First-principles data

compound, space group, system, theory, result, experimental value
PtTaS4, "P2/m, monoclinic", -, r2SCAN+rVV10, mass density 6.973 g/cm3; average nearest-neighbour interatomic distance 2.425 Å; lattice parameter a 5.693 Å; b lattice parameter 3.512 Å; lattice constant c 6.006 Å; lattice parameter β (conventional cell) 90.31 deg, -
BiNdSbO4Br, "I4/mmm, tetragonal", -, GGA-PBEsol, mass density 7.635 g/cm3; average nearest-neighbour interatomic distance 2.336 Å; lattice parameter a 5.470 Å; lattice constant c 18.00 Å; average Br-site bond length (20 nearest neighbors) 3.573 Å, -
ScHfNi4Si2, Amm2, -, r²SCAN, mass density 7.954 g/cm3; average nearest-neighbour interatomic distance 2.395 Å; lattice parameter a 6.460 Å; b lattice parameter 3.556 Å; lattice constant c 9.350 Å; average Ni-site bond length (3 nearest neighbors) 2.317 Å, -
TiNbRu3Al3, Pmm2, -, r²SCAN, mass density 7.369 g/cm3; average nearest-neighbour interatomic distance 2.575 Å; lattice parameter a 3.174 Å; b lattice parameter 4.277 Å; lattice constant c 8.713 Å; average Nb-site bond length (14 nearest neighbors) 2.849 Å, -
Mo3TiAs8, "Pm, monoclinic", -, r²SCAN, mass density 7.678 g/cm3; average nearest-neighbour interatomic distance 2.605 Å; lattice parameter a 7.118 Å; b lattice parameter 3.410 Å; lattice constant c 8.439 Å; lattice parameter β (conventional cell) 99.10 deg, -
B2S3, "P3_121, trigonal", -, r²SCAN, mass density 2.147 g/cm3; average nearest-neighbour interatomic distance 1.803 Å; lattice parameter a 5.467 Å; lattice constant c 10.56 Å; average S-site bond length (2 nearest neighbors) 1.821 Å, B2S3 (phase not stated): density 1.93 g/cm³
Rh4TiHf3Si4, "Cc, monoclinic", -, r²SCAN, mass density 10.00 g/cm3; average nearest-neighbour interatomic distance 2.514 Å; lattice parameter a 7.757 Å; b lattice parameter 12.87 Å; lattice constant c 8.321 Å; lattice parameter β (conventional cell) 117.7 deg, -
Cd3Mn9CN2, "P-3m1, trigonal", -, r²SCAN, mass density 7.165 g/cm3; average nearest-neighbour interatomic distance 2.195 Å; lattice parameter a 5.754 Å; lattice constant c 7.045 Å; average Mn-site bond length (2 nearest neighbors) 2.034 Å, -
Gd2O3, "P-4m2, tetragonal", -, GGA-PBEsol, mass density 7.561 g/cm3; average nearest-neighbour interatomic distance 2.286 Å; lattice parameter a 3.787 Å; lattice constant c 5.550 Å; minimum pair distance r_min around Gd sites 2.242 Å, Gd2O3 (phase not stated): density 7.41 g/cm³ (theoretical (fully dense))
Hf4BC3, Pm-3m, -, r²SCAN, mass density 12.36 g/cm3; average nearest-neighbour interatomic distance 2.338 Å; lattice parameter a 4.675 Å; average C-site bond length (6 nearest neighbors) 2.338 Å, -
Sc4Te3S4, "C2/m, monoclinic", -, HSE, mass density 4.411 g/cm3; average nearest-neighbour interatomic distance 2.615 Å; lattice parameter a 6.375 Å; b lattice parameter 13.21 Å; lattice constant c 6.372 Å; lattice parameter β (conventional cell) 104.3 deg, -
TiAlAuSe4, "I-4, tetragonal", -, HSE, mass density 5.414 g/cm3; average nearest-neighbour interatomic distance 2.427 Å; lattice parameter a 5.733 Å; lattice constant c 10.97 Å; average Au-site bond length (4 nearest neighbors) 2.610 Å, -
hcp Ta, P63/mmc, -, r²SCAN, mass density 16.25 g/cm3; average nearest-neighbour interatomic distance 2.891 Å; lattice parameter a 2.891 Å; lattice constant c 5.109 Å; minimum pair distance r_min around Ta sites 2.891 Å, Ta (Im-3m): density 16.6 g/cm³ (bulk)
MnAgGa2Te4, I-42m, -, GGA-PBEsol, mass density 5.644 g/cm3; average nearest-neighbour interatomic distance 2.655 Å; lattice parameter a 6.255 Å; lattice constant c 12.22 Å; average Ga-site bond length (4 nearest neighbors) 2.701 Å, -
Sc2CuInO4, "P-6m2, hexagonal", -, r²SCAN, mass density 5.054 g/cm3; average nearest-neighbour interatomic distance 2.028 Å; lattice parameter a 3.194 Å; lattice constant c 12.36 Å; average Sc-site bond length (6 nearest neighbors) 2.120 Å, -
AlZnLiBa, "R3m, rhombohedral", -, r²SCAN, mass density 3.748 g/cm3; average nearest-neighbour interatomic distance 2.804 Å; lattice parameter a 4.558 Å; lattice constant c 17.48 Å; average Li-site bond length (6 nearest neighbors) 2.719 Å, -
MoNb2WSe8, Pmm2, -, r2SCAN+D3(BJ), mass density 7.153 g/cm3; average nearest-neighbour interatomic distance 2.543 Å; lattice parameter a 3.378 Å; b lattice parameter 12.88 Å; lattice constant c 5.856 Å; average Mo-site bond length (6 nearest neighbors) 2.543 Å, -
Ce2Ir3PdSi4, P-4m2, -, GGA-PBEsol, mass density 10.61 g/cm3; average nearest-neighbour interatomic distance 2.548 Å; lattice parameter a 4.137 Å; lattice constant c 9.839 Å; average Ce-site bond length (16 nearest neighbors) 3.186 Å, -
Al3In4P6Sb, "R3m, rhombohedral", -, r²SCAN, mass density 4.087 g/cm3; average nearest-neighbour interatomic distance 2.453 Å; lattice parameter a 4.113 Å; lattice constant c 70.55 Å; average P-site bond length (4 nearest neighbors) 2.500 Å, -
PbCuAu2Se4, "I-42m, tetragonal", -, GGA-PBEsol, mass density 8.039 g/cm3; average nearest-neighbour interatomic distance 2.456 Å; lattice parameter a 5.890 Å; lattice constant c 11.68 Å; average Se-site bond length (4 nearest neighbors) 2.552 Å, -
Hf4N3, "R-3m, rhombohedral", -, r²SCAN, mass density 13.66 g/cm3; average nearest-neighbour interatomic distance 2.245 Å; lattice parameter a 3.203 Å; lattice constant c 31.01 Å; mean first-shell distance ⟨R⟩ for the Hf site 2.260 Å, "a = 3.214, c = 31.16 Å (rhombohedral)"
NbRb2Cl6, "Fm-3m, cubic", -, r²SCAN, mass density 3.126 g/cm3; average nearest-neighbour interatomic distance 2.668 Å; lattice parameter a 10.04 Å; mean first-shell distance ⟨R⟩ for the Cl site 2.416 Å, a = 10.046 Å (K2PtCl6 type)
Ta2Cr3Ni, R-3m, -, r²SCAN, mass density 11.99 g/cm3; average nearest-neighbour interatomic distance 2.518 Å; lattice parameter a 4.713 Å; lattice constant c 12.46 Å; average Ni-site bond length (6 nearest neighbors) 2.482 Å, -
Cu4AgAl2, "R3m, rhombohedral", -, r²SCAN, mass density 7.339 g/cm3; average nearest-neighbour interatomic distance 2.568 Å; lattice parameter a 2.726 Å; lattice constant c 43.86 Å; average Al-site bond length (12 nearest neighbors) 2.678 Å, -
Cu2CdSiTe4, C2, -, HSE, mass density 5.686 g/cm3; average nearest-neighbour interatomic distance 2.595 Å, "Cu2CdSiTe4 (stannite, I-42m): density 5.86 g/cm³ (300 K, X-ray)"
AuCs5O2Se, "P4/mmm, tetragonal", -, HSE, mass density 4.735 g/cm3; average nearest-neighbour interatomic distance 2.742 Å; lattice parameter a 5.916 Å; lattice constant c 9.744 Å; average Se-site bond length (12 nearest neighbors) 3.979 Å, -
TiMoW2Te8, "P3m1, trigonal", -, r2SCAN+rVV10, mass density 8.051 g/cm3; average nearest-neighbour interatomic distance 2.739 Å; lattice parameter a 3.592 Å; lattice constant c 28.29 Å; average Ti-site bond length (6 nearest neighbors) 2.753 Å, -
C10H8BrAs3O2, P21/m, -, r2SCAN+D3(BJ), mass density 2.485 g/cm3; average nearest-neighbour interatomic distance 1.302 Å; lattice parameter a 7.691 Å; lattice constant c 12.05 Å; lattice parameter β (conventional cell) 100.4 deg; mean first-shell distance ⟨R⟩ for the As site 1.805 Å, -
PbSrSTe, R3m, -, HSE, mass density 5.981 g/cm3; average nearest-neighbour interatomic distance 3.072 Å; lattice parameter a 4.456 Å; lattice constant c 22.02 Å; average Pb-site bond length (6 nearest neighbors) 3.158 Å, -
VSi7C8, "P3m1, trigonal", -, r²SCAN, mass density 3.400 g/cm3; average nearest-neighbour interatomic distance 1.889 Å; lattice parameter a 3.083 Å; lattice constant c 20.39 Å; average V-site bond length (4 nearest neighbors) 1.961 Å, -
Nb, Im-3m, +0.8% biaxial strain in the (110) plane, r²SCAN, mass density 8.532 g/cm3; average nearest-neighbour interatomic distance 2.846 Å; minimum first-shell distance around Nb 2.846 Å; maximum first-shell Nb–neighbour separation r_max 2.882 Å; (110) out-of-plane strain -1.096 %, "unstrained Nb (cubic, Im-3m): density 8.55 g/cm³"
NbCrSr2O6, "Fm-3m, cubic", spins alternating (111) planes, r²SCAN, mass density 5.624 g/cm3; average nearest-neighbour interatomic distance 2.134 Å, -